DFT results

abstraction reaction SiCl4 + GeH3 → SiCl3 + GeH3Cl in the gas phase / ωB97X-D3(BJ) / change in entropy from reactants to products at 298 K and 1 bar: 22.6 J/(mol K) / zero-point energy correction to the reaction enthalpy: 5.8 kJ mol⁻¹
luzonite Ga0.75Al0.25As, C_Al center, ordered alloy / r2SCAN meta-GGA / shortest C–As bond length, q = +1: 2.10 angstrom / off-center displacement of C (charge state +1): 0.02 angstrom / shortest C–As bond length, q = 0: 2.14 angstrom / off-center displacement of C (charge state 0): 0.01 angstrom / shortest C–As bond length, q = -1: 1.98 angstrom / off-center displacement of C (charge state -1): 1.06 angstrom
MgZnO2 (Pmc21) with H replacing 6.25% of the O atoms, i.e. 2.6×10²¹ H atoms per cm³, ordered alloy, periodic array of neutral dopants, site beside 2 Mg and 2 Zn, at the undoped r2SCAN lattice, site symmetry m, no spin-orbit coupling / r2SCAN meta-GGA (remark: not checked against measurements; another form is close in energy, and other methods may prefer it) / E_F relative to the CB edge (undoped host, rigid bands, equal number of added electrons): 1.563 eV / density of states at E_F with the host bands unperturbed and E_F shifted to give the same electron concentration: 3.4e+21 per eV per cm³
Ta2N (space group P-31m), Bi on Ta's site, rich limits set by the pure elements or spontaneous vacancies, ignoring other compounds / RPBE on r²SCAN geometries (remark: not checked against measurements) / defect formation energy of dissolved Bi, Ta-rich chemical potentials, bulk Bi reference: 5.28 eV / defect formation energy of dissolved Bi, N-rich chemical potentials, bulk Bi reference: 4.10 eV
amorphous oxide with a metal composition of In:Ga:Zn = 5:1:3, Ga atom (bonded to 4 O at 1.82 to 1.88 Å), undefected host, quenched structure no. 5 / r2SCAN meta-GGA (remark: such values missed their lab check; a learned potential made the glass) / C_Q (e²qQ/h) of ⁷¹Ga: -9.2 MHz / EFG tensor asymmetry: 0.10
Ru substituting for Al at the Al3Sc(111)/N-terminated WC-type TaN(0001) coincidence interface, area per solute 0.87 nm², supercell with 1:4 surface cells, rotation angle 0°, in-plane strains in TaN of -1.6% and -1.6% / r2SCAN meta-GGA (remark: not checked against measurements; an idealized interface, with no sites tried inside the TaN; the conductor would break within itself first; the fracture surfaces are metastable) / ΔE_FS of a substitutional solute, bulk Al3Sc site to Al3Sc fracture surface (negative if bound): 0.42 eV
single Ag adatom at a type-A step edge (square microfacet) of Ti(0001) / DFT (PBEsol) / first-neighbour Ti distance at the step foot: 2.74 angstrom / magnitude of the Hirshfeld spin moment at the step's foot: 0.02 μB
ligand-exchange pathway from SiCl(CH3)3 + GeH4 to SiHCl(CH3)2 + GeH3CH3 in the gas phase / transition-state theory with Eckart tunneling on r²SCAN-D4//ωB97X-D3(BJ) (remark: not checked against measurements) / log10 rate constant (cm3 molecule-1 s-1, 100 °C, high-P limit): -57.2 / log10 rate constant (cm3 molecule-1 s-1, 200 °C, high-P limit): -48.0 / log10 rate constant (cm3 molecule-1 s-1, 300 °C, high-P limit): -42.0 / log10 rate constant (cm3 molecule-1 s-1, 400 °C, high-P limit): -37.8